DFT results

Within DFT (r2SCAN), trigonal Ta₂YCs₃O₈ (P3̄m1) is found to have a m_n* parallel to the (001) plane of 0.48 m0 and an electron mass parallel to the c-axis of 0.50 m0.
rhombohedral Ti₃Pb₄TeO₁₃ (R3m) was studied in DFT (r2SCAN), where its m_n* parallel to the (001) plane equals 0.34 m0 and its electron mass parallel to the c-axis equals 0.40 m0.
orthorhombic CdCaBaSe₃ (Cmcm) was studied in r2SCAN+rVV10, where its electron effective mass along a equals 0.26 m0, its electron mass parallel to the c-axis equals 0.40 m0 and its electron effective mass along the b axis equals 0.50 m0.
Within r2SCAN+rVV10, monoclinic TcTaS₄ (Pm) is found to have an electron effective mass along the b axis of 1.6 m0, an electron effective mass in a direction tilted 2 degrees from the a axis of 3.8 m0 and an electron effective mass at 2° from c* of 37 m0.
Rb2Mo3O9(SeO3) (P63) was studied in DFT (r2SCAN), where its m_n* parallel to the (001) plane equals 6.0 m0.
Within r2SCAN+rVV10, CdSbI (P21/m) is found to have an electron effective mass along the b axis of 0.12 m0, a m_e* at 5° from c of 0.34 m0 and a m_e* at 5° from the (100) plane normal of 0.84 m0.
Within r2SCAN+rVV10, monoclinic C₈H₂₀N₂O₂S (C2/c) is found to have an electron effective mass in a direction tilted 2 degrees from the a axis of 0.96 m0, an electron effective mass along the b axis of 1.6 m0 and an electron effective mass at 2° from c* of 2.9 m0.
triclinic C₁₃H₁₁Br₂NO₃S₂ (P1̄) was studied in r2SCAN+rVV10, where its effective electron mass along a direction 5° from [010] equals 3.9 m0, its effective mass of electrons at an angle of 12° to [101̄] equals 24 m0 and its effective mass of electrons at an angle of 16° to [101] equals 41 m0.
triclinic BaMg₂B₂O₆ (P1̄) was studied in DFT (r2SCAN), where its effective mass of electrons at an angle of 29° to [11̄1̄] equals 0.44 m0, its effective mass of electrons at an angle of 22° to [011̄] equals 0.51 m0 and its effective mass of electrons at an angle of 7° to [111] equals 0.65 m0.
Within r2SCAN+U, monoclinic CrFrF₆ (C2/m) is found to have an effective mass of electrons at an angle of 4° to [101] of 15 m0, an electron effective mass along the b axis of 33 m0 and an effective mass of electrons at an angle of 21° to [101̄] of 37 m0.
triclinic C₁₈H₁₃Br₃N₂O (P1̄) was studied in r2SCAN+rVV10, where its m_e* at 13° from the (100) plane normal equals 2.5 m0 and its m_e* at 11° from c equals 12 m0.
Within r2SCAN+U, CoF3 (P4/mbm) is found to have a m_n* parallel to the (001) plane of 20 m0.